DFT results

CdBe₄SSe₄ (No. 119) by HSE06 → ΔH_f -0.89 eV per atom
Ca2SiGeO6 (Fm-3m) by rigid-ion Morse (force field) (remark: without LO-TO splitting) → top zone-centre optical mode 1000 cm⁻¹
AlIn₃Te₄ (No. 221) by HSE06 → calculated bandgap energy 0.00 eV
MgRuTe (No. 216) by PBEsol (remark: without LO-TO splitting) → top zone-centre optical mode 247 cm⁻¹
NaKCd₂As₂ (No. 99) by PBEsol → frequency of the lowest Γ-point optical mode (negative values denote imaginary frequencies) 67.07 cm⁻¹
Mg₅S₄Se (No. 160) by PBEsol → hole eff. mass (directional harmonic avg.) 0.690 m_e, G_H 17.42 GPa, aggregate Young's modulus Y (VRH) 47.31 GPa, single-crystal elastic constant C11 85.09 GPa, single-crystal elastic constant C12 43.35 GPa
Pb₄Sn₂SeSTe₄ (No. 5) by r²SCAN+rVV10 (remark: doubtful: the gap is so narrow that the bands may be inverted) → hole eff. mass (directional harmonic avg.) 0.079 m_e
GaAl₆As₇ (No. 119) by PBEsol → volume per atom 22.8 Å³/atom
NaLiBe₂Sb₂ (No. 164), uniaxially strained by +3.6% along [11-20] by PBEsol (remark: without LO-TO splitting) → top zone-centre optical mode 465 cm⁻¹
Rb₂PdClF₂Br (No. 38) by PBEsol → ε_s 6.4
HgZnSeS (No. 9), uniaxially strained by +1.2% along [010] by PBEsol → volume per atom 23.7 Å³/atom
CaAg2Ga3 (P6/mmm), on the lattice of CaCu2Ga3 by r2SCAN → DOS within ~0.2 eV of E_F 0.219 states/eV per atom
VO (P4/nmm), +2.25% shear strain between [100] and [001] by LDA → frequency of the lowest Γ-point optical mode (negative values denote imaginary frequencies) 146.8 cm⁻¹
Ta3Mo4 (R-3m) by r2SCAN → a-axis length 4.509 Å, lattice constant c 19.70 Å, density ρ 13.31 g/cm³, average nearest-neighbor distance 2.728 Å
wurtz-kesterite Cu₂ZnSiS₄, -0.75% (001) biaxial strain by PET-MAD-S 1.6+D3(BJ) (machine-learned potential) → strain energy per atom 0.878 meV/atom, average of the two in-plane principal stresses (tension taken as positive) -1.089 GPa
Y₂AlSi₂ (No. 71), -0.5% (001) biaxial strain by HSE06 → frequency of the lowest Γ-point optical mode (negative values denote imaginary frequencies) 153.2 cm⁻¹
Y2CBr2 (R-3m), +2.4% shear strain between [11-20] and [0001] by rVV10 (remark: without LO-TO splitting) → top zone-centre optical mode 488 cm⁻¹
Mn₂FeSn (No. 123) by vdW-DF-cx → ΔH_f 0.11 eV per atom
La₅Ag (No. 123), +3% (110) biaxial strain by r2SCAN → DOS within ~0.2 eV of E_F 1.501 states/eV per atom, strain energy per atom 6.212 meV/atom, average of the two in-plane principal stresses (tension taken as positive) 0.914 GPa
InGa₂Al₂As₅ (No. 119) by r2SCAN (remark: without LO-TO splitting) → top zone-centre optical mode 384 cm⁻¹
Na₂CdSnSeS₃ (No. 1) by r2SCAN → electron effective mass 0.31 m_e
HgZn₅S₃Se₃ (No. 156) by PET-OMat-S (machine-learned potential) (remark: without LO-TO splitting) → top zone-centre optical mode 313 cm⁻¹
chalcopyrite MgGeP₂ by LDA → ΔH_f -0.31 eV per atom
MnPtS₄ (No. 2) by PBEsol+SOC → maximum local spin moment 2.894 μ_B, highest atom-resolved orbital moment m_L in absolute value 0.004 μ_B